DFT results

## NiCu₃Al (#8)
WC results
atomic volume: 12 Å³/atom

## Mg₄Zr₄Cu₃AgIn₄ (#215)
PET-OMAD-S (machine-learned potential) results
formation energy per atom: -0.1 eV atom⁻¹

## ReOF₂, neutral point defect V_F (site 2 of 2) in a sheet, 32-atom supercell
BEEF-vdW results
remark: doubtful
vacuum work function: 7.1 eV

## HfZn3Ga3 (R-3m), Pb substituting for Ga, 1 in 12
r2SCAN meta-GGA results
density of states N(E) averaged over approximately EF ± 0.4 eV: 0.239 states/eV per atom

## CoTi2S4 (C2/m), (001) surface, 5.1 Å film
SevenNet-l3i5 (machine-learned potential) results
surface energy per unit area: 1.2 J m-2

## AuGaTe3 (P-1)
r2SCAN meta-GGA results
remark: doubtful: it includes the strain energy of another functional's geometry
formation energy per atom: -0.2 eV atom⁻¹

## CaTlTeI (#160)
HSE06 hybrid DFT results
remark: doubtful: it includes the strain energy of another functional's geometry
formation energy per atom: -1.3 eV atom⁻¹

## La₈Ge₅Bi (#82), neutral point defect V_Ge (site 1 of 2), 28-atom supercell
DFT-LDA results
density of states N(E) averaged over approximately EF ± 0.4 eV: 0.817 states/eV per atom

## AgIn₅, (010)-oriented film, thickness ~13 Å, Cd replacing the outermost In atoms
DFT-LDA results
remark: doubtful
density of states N(E) averaged over approximately EF ± 0.2 eV: 0.394 states/eV per atom

## ScTi₂Ir₉ (#123)
GGA-PBEsol results
elastic tensor component C33: 439.6 GPa
elastic tensor component C44: 225.4 GPa
Poisson's ratio (Voigt–Reuss–Hill average): 0.272

## Ir5CoAl4 (P4/mmm), (110) surface, 4.2 Å film
HSE06 hybrid DFT results
net magnetic moment μ: 0.3 μ_B/atom

## W₄IrCuAl₁₀ (#123)
r2SCAN meta-GGA results
length of lattice vector a: 5.345 Å
unit cell dimension c: 8.225 Å

## MgZnTe₂(010) surface (#33), film thickness 17.7 Å
GGA-PBEsol results
E_vac − E_VBM: 5.5 eV

## wurtzite GaN, point defect Te_Ga, substituted fraction x = 1/18
PET-OMat-S (machine-learned potential) results
ΔE_sub: 5.8 eV

## Pd₂SiGeSe₆ (#8)
SCAN results
remark: doubtful: it includes the strain energy of another functional's geometry
formation energy per atom: -0.4 eV atom⁻¹

## Mg₃Au₂Zn(101) surface (#123), film thickness 9.4 Å
r2SCAN+SOC results
density of states N(E) averaged over approximately EF ± 0.2 eV: 0.376 states/eV per atom

## HfSeH₂ (#166), free-standing 2D crystal, 3-layer
rVV10 results
directionally averaged hole effective mass (harmonic mean): 0.460 mₑ

## triclinic CaGe₂O₅, point defect Ru_Ge (site 3 of 3), substituted fraction x = 1/8
r2SCAN+rVV10 results
remark: doubtful
calculated largest gap near EF: 1.539 eV

## Mo₄Cr₂S₄AsSe₇ (#6), near pair
r2SCAN+rVV10 results
remark: doubtful: the cells may differ in a second way, such as a distortion that only some of them made, so their differences needn't come from the stated change
E_int of the pair (< 0 for attraction): -0.471 eV

## BaYZn₂Ge₂ (#194), point defect Cu_Zn, substituted fraction x = 1/12
r2SCAN meta-GGA results
remark: doubtful: the cells may be in different spin or electronic states, so their differences needn't come from the stated change
density of states N(E) averaged over approximately EF ± 0.4 eV: 0.399 states/eV per atom
spin polarisation near the Fermi level: 13.42 %
net spin magnetization integrated over the cell: 3.288 Bohr magnetons
maximum site-projected spin moment: 0.164 Bohr magnetons

## Au₂CuIn₂Sn (#115), point defect Pb_In (4-fold site), substituted fraction x = 1/8
r2SCAN meta-GGA results
ΔE_sub: 0.6 eV

## SrCaSb(100) surface (#139), film thickness 4.8 Å
HSE12s results
calculated direct gap Eg,dir: 0.656 eV

## BeAs₂(100) surface (#14), film thickness 8.4 Å
GGA-PBEsol results
E_vac − E_CBM: 4.0 eV

## Rb₄KH₅ (#166), neutral point defect Kᵢ, 40-atom supercell, referenced to the pure elements
HSE06 hybrid DFT results
remark: doubtful: it includes the strain energy of another functional's geometry
defect formation enthalpy ΔHf: 2.8 eV

## Y₃Sc₂(001) surface (#15), film thickness 12.4 Å
HSE06 hybrid DFT results
calculated energy gap: 0.0 eV

## MgNd₂TiO₆(010) surface (#14), film thickness 8.4 Å
rigid-ion Morse (force field) results
surface energy per unit area: 1.4 J m-2

## Ti₂PtCuAl₂(112̄0) surface (#187), film thickness 8.7 Å
GGA-PBEsol results
density of states N(E) averaged over approximately EF ± 0.2 eV: 0.912 states/eV per atom

## BaSbAsO₆ (#149), neutral point defect Hᵢ, 27-atom supercell, referenced to the pure elements
HSE06 hybrid DFT results
remark: doubtful: it includes the strain energy of another functional's geometry
defect formation enthalpy ΔHf: 1.2 eV

## TlZnCl₃ (#12)
GGA-PBEsol results
remark: without LO-TO splitting
highest phonon wavenumber at q = 0 (without LO–TO splitting): 325 1/cm

## AlGeO₃(101̄0) surface (#162), film thickness 12.6 Å
MACE-MPA-0 (machine-learned potential) results
surface energy per unit area: 1.0 J m-2

## Ir₂PdSn₄(101̄1) surface (#166), film thickness 10.8 Å
r2SCAN+D3(BJ)-ATM results
density of states N(E) averaged over approximately EF ± 0.2 eV: 0.537 states/eV per atom

## L12 Ni₃Ge (#221), point defect Nb_Ni, substituted fraction x = 1/24
GGA-PBEsol results
ΔE_sub: 0.9 eV